DFT results

Formula; Case; Method; ⟨d(Ti–Cl)⟩ [angstrom]; Mean bond length ⟨Ti–O_oxo⟩ [angstrom]; Mean titanium–oxygen distance for inner-sphere water ligands [angstrom]; no. of H-bonds donated to outer H₂O; Number of hydrogen bonds accepted from outer-sphere water molecules
neutral complex [TiOCl2(H2O)3] in water; singlet with an octahedral ligand arrangement; B3LYP-D4/C-PCM with 12 explicit outer waters; 2.415; 1.637; 2.233; 6; 5